Task: estimate the DD-r²SCAN result for a complex of Ge at the Ga position and Li at the Ga position (Ge_Ga–Li_Ga) in wurtzite GaN (space group P63mc) (lowest formation energy configuration for each q) (remark: not checked against measurements).
Answer: Ω_rel for q = -1 with EF at the valence-band maximum -0.4 Å3, relaxation volume at charge -1, Fermi level at the bottom of the conduction band -6.4 Å3, dE_f/dε_∥ ((001) biaxial strain, tension positive, charge state -1, EF = E_VBM) 29 meV/%, minimum ∂E_form/∂ε over orientations, uniaxial tension along [100] with lateral relaxation, charge state -1, Fermi level at Ev 8 meV/% and formation energy change per unit tensile strain under [100] uniaxial stress, highest value over orientations, q = -1, EF at the valence band maximum 10 meV/%

Q: What does HSE06-D3(BJ)//r²SCAN+rVV10 give for the reaction O-H* + (O)2Zr(NEtMe)2* → (O)3Zr(NEtMe)* + HNEtMe (later ligand exchange; following O-H* + Zr(NEtMe)4 → O-Zr(NEtMe)3* + HNEtMe and then O-H* + O-Zr(NEtMe)3* → (O)2Zr(NEtMe)2* + HNEtMe; the grafted Zr is bonded to two O of the surface) on SiO2 (amorphous, OH coverage 4.1 nm⁻²) (simulation box cross-sectional area: 1.45 nm2) (remark: may be largely strain; one patch of a glass that a learned potential made)?
A: The computed thin-slab band gap including surface states after the reaction and removal of any gaseous product is 5.00 eV, the energy of the slab's highest occupied state with respect to vacuum after reaction and desorption of any gaseous byproduct is -6.51 eV and the vacuum-aligned lowest empty level of the slab after reaction and purge of any gaseous product is -1.51 eV.

Task: estimate the HSE06 on r²SCAN geometries result for an In atom (bonded to 5 O and 1 H; to 6 O without the defect; 2.08 Å from the defect) at interstitial H (charge -1; as H on metal; nearest metals In at 1.9 Å, In at 2.1 Å, In at 2.9 Å, In at 3.3 Å and In at 3.4 Å) in glassy In2O3 (remark: such values missed their lab check, which had only other elements; a learned potential made the glass; usually not the lowest form at this charge).
Answer: quadrupole coupling constant C_Q of ¹¹⁵In -295 MHz

Q: What does r2SCAN give for an O atom (bonded to 2 In and 2 Zn; 2.86 Å from the defect) at an O vacancy (charge +2; the missing O was bonded to 4 Zn; nearest metals Zn at 2.2 Å, Zn at 2.2 Å, Zn at 2.3 Å, Zn at 2.6 Å and In at 2.9 Å) in amorphous indium zinc oxide with an atomic In:Zn ratio of 1:5 (remark: not checked against measurements; a learned potential made the glass; without the cell's charged background, about 0.2 eV higher per unit of positive charge; with the core hole its sign may differ)?
A: The initial-state O 1s core-level binding energy shift relative to the O average in the defect-free film is 0.01 eV and the initial-state O 1s core-level binding energy shift relative to the same atom in the defect-free structure is 0.05 eV.

Q: What does PBEsol give for the band of the Si-H stretch of SiH3 bonded to O (the 3rd highest in wavenumber of 3 such; one mode per cell) at the reacting site before the step O-SiH3* + H2O → O-SiH2(OH)* + H2 (earlier: SiH3(NiPr2) binds at O-H and loses NiPr2 as HNiPr2) on amorphous InGaZnO4 with 6.9 OH per nm² (1.2 nm² cell) (remark: not checked against measurements; one small patch, and a learned potential made the glass)?
A: The IR intensity per cell with the field normal to the surface is 0.1 km/mol.

Task: estimate the r²SCAN+rVV10 result for one N atom on free-standing monolayer 1H-WS2 with one S vacancy in the upper face (where it lands from above).
Answer: computed band gap at Γ for a periodic sheet of 80 atoms 0.31 eV

Q: What does r2SCAN give for Cl on O's site in amorphous Ga-Zn oxide (Ga:Zn = 1:2) (mean over sites) (remark: a learned potential made the glass; not checked against measurements)?
A: The Fermi level, counted upwards from the conduction band minimum, at which the ion takes two electrons and parts into a neutral O vacancy and a distant ion (charge +1) is 0.28 eV.

Task: estimate the harmonic transition-state theory on RPBE//rev-vdW-DF2 result for the reaction Hf(CH3OH)(MeCp)2(NH2)* → Hf(MeCp)2(NH2)* + CH3OH* on Hf/N-terminated HfN(100).
Answer: log10 kf(200 °C) in s⁻¹ 8.4, log10 kf(300 °C) in s⁻¹ 9.2, log10 kf(400 °C) in s⁻¹ 9.8 and log10 of the reverse rate coefficient in s⁻¹ per surface site at 300 °C, for unit coverages of the reacting species 4.3

Task: estimate the HSE06 result for Rh at the Al position (Rh_Al) in α-Al2O3 (space group R-3c) (charge +2, spin 1, about C1 symmetry, nucleus: O with 3 Al at 1.89 to 2.06 Å and 1 Rh at 1.90 Å, 1.9 Å from the atom with the most spin).
Answer: isotropic ¹⁷O hyperfine constant A_iso -8.40 MHz, uniaxial hyperfine constant b of the oxygen-17 nucleus (A∥ = a + 2b) -15.3 MHz, ¹⁷O quadrupolar coupling constant CQ -4.69 MHz, quadrupole asymmetry parameter 0.57, N↑ − N↓ in the atom's Voronoi cell 0.168 electrons and PAW-sphere s spin population of the atom 0.003 electrons

Q: What does B3LYP-D4/C-PCM give for the intermediate in the aqueous cleavage of the Si-Cl bond of Si(SiH3)3-Cl (a cluster model of silicon after a halogen's etch) by water (4 further explicit waters, in pure water, associative path; at this point: adduct)?
A: The interatomic distance r(Si-Cl) for the bond to the departing group is 2.630 Å, the new-bond length d(Si–O) is 1.864 Å and the angle between the newly formed bond and the leaving-group bond is 178 degrees.

Task: estimate the HSE06 result for interstitial O near the interface of SiO2 on 4H-SiC(11-20) (0.6 Å into the amorphous SiO2 from interface 1, bonded to 2 Si at charge +2, bonded to 2 Si at charge -2) (remark: one site in one model; its rebonding leaves an atom further out short of a bond; its depth differs with its charge).
Answer: net spin moment, q = -1 1 μ_B, minimum bond length at the O atom (O–Si bond), charge state -1 1.575 Å, IAO charge of the O atom, charge state -1 -0.92 e and Hirshfeld spin population of the most spin-polarized atom, C, charge state -1 0.58 μ_B

Q: What does ωB97X-D3(BJ) give for the gas-phase protolysis SiHCl(CH3)2 + HCl → SiHCl2CH3 + CH4?
A: The length of the newly formed Si–Cl bond in the first product is 2.05 Å, the BO_Mayer(Si–Cl) of the new bond in product 1 is 1.16, the Hirshfeld partial charge on the Si atom of the first product is 0.36 e, the H–C internuclear separation for the new bond in the second-listed product is 1.10 Å and the BO_Mayer(H–C) of the new bond in product 2 is 1.00.